First-principles data

O vacancy plus added NH near the interface between amorphous HfO2 and the amorphous InGaZn4O7 beneath it, 0.6 Å from interface 1 on the amorphous InGaZn4O7 side by HSE06 hybrid DFT (remark: one site in one model; a metastable level; the glass itself may hold the carrier; the passivant doesn't stay bonded at the defect; this method missed its lab check) → transition level above valence band of amorphous InGaZn4O7 (+3/+2) 1.99 eV
O vacancy near the amorphous Al2O3/amorphous InGaZn4O7 interface, within a-InGaZn4O7, 2.6 Å beyond interface 2, first shell of 3 In by TASK (remark: one site in one model; a metastable level in HSE06; the glass itself may hold the carrier; the same calculation in HSE06 missed its lab check) → transition level above valence band of amorphous InGaZn4O7 (+1/0) 1.53 eV